First-principles data

## PrCo2Ga8 (Pbam)
r²SCAN results
5d-projected electron count per Pr site in the occupied bands: 2.4
normalized first moment of the occupied Pr 5d projected density of states about EF: -3.41 eV
3d-projected electron count per Co site in the occupied bands: 8.0
normalized first moment of the occupied Co 3d projected density of states about EF: -2.14 eV
4s-projected electron count per Ga site in the occupied bands: 1.0
normalized first moment of the occupied Ga 4s projected density of states about EF: -6.93 eV

## C2H6OS (P21/c)
r2SCAN+rVV10 results
ΔE_hull: 153 meV atom⁻¹
E_coh: 3.83 eV per atom
density: 1.37 g/cm^3

## Rb3KTl2I6 (C2/m)
r2SCAN+rVV10 results
cell volume per atom: 45.5 Å^3/atom

## perovskite MgNi3C
r²SCAN results
CIE L*: 74
CIELAB red-green coordinate a*: 0.00
CIELAB b*: 10
C* value in CIELAB color space: 10